r²SCAN+rVV10 gives Ga5As3Te2Se (Pmm2) a formation energy of -0.45 eV per atom.

r²SCAN gives Hf2In5 (P4/mbm) a formation energy of -0.25 eV per atom.

r²SCAN predicts that Pt3ZnB (R-3m) has a formation energy of -0.43 eV per atom.

r²SCAN predicts that CaLa2Cu6 (P6/mmm, No. 191) has a formation energy of -0.15 eV per atom.

r²SCAN+rVV10 gives Li2HgSnSe4 (I-42m, No. 121) a formation energy of -0.79 eV per atom.

HSE06+D3 predicts that As4Se3S3 (Pmc21, No. 26) has a formation energy of -0.10 eV per atom.

HSEsol gives chalcopyrite silver aluminium telluride a formation energy of -0.47 eV per atom.

r²SCAN predicts that MgHgTe2 (R3m) has a formation energy of -0.62 eV per atom.

GGA-PBEsol predicts that Li6Au (Cmcm, No. 63) has a formation energy of -0.20 eV per atom.

GGA-PBEsol gives Ag3TeSe4 (Cmmm, No. 65) a formation energy of -0.04 eV per atom.

r²SCAN+rVV10 predicts that Ca3Ga2O6 (I4/mmm, No. 139) has a formation energy of -2.74 eV per atom.

r²SCAN gives SrCo2Ga3 (P6/mmm, No. 191) a formation energy of -0.19 eV per atom.

GGA-PBEsol predicts that Y4SbSe3 (I4/mmm, No. 139) has a formation energy of -1.69 eV per atom.

r²SCAN gives Zr3ZnN (Cmcm, No. 63) a formation energy of -1.02 eV per atom.

r²SCAN+rVV10 gives TlLuTe2 (R-3m, No. 166) a formation energy of -1.15 eV per atom.

r²SCAN predicts that LaIr2Zn4 (P42/mnm, No. 136) has a formation energy of -0.48 eV per atom.

r²SCAN gives Sc3Rh2Ge3 (Cmcm, No. 63) a formation energy of -0.98 eV per atom.

r²SCAN predicts that Ni5GaAl2 (Cmmm, No. 65) has a formation energy of -0.50 eV per atom.

r²SCAN+rVV10 gives Ca4Se3 (Pm-3m, No. 221) a formation energy of -1.92 eV per atom.

r²SCAN predicts that AgAlCl4 (I-4) has a formation energy of -1.42 eV per atom.

r²SCAN gives CaRhBi2 (P4/nmm) a formation energy of -0.55 eV per atom.

r²SCAN gives CaInBr3 (Cmcm, No. 63) a formation energy of -1.70 eV per atom.

r²SCAN gives Lu3Os3Ga8Sb (Pm-3m, No. 221) a formation energy of -0.54 eV per atom.

r²SCAN+rVV10 predicts that CaGeTe2 (R-3m) has a formation energy of -0.90 eV per atom.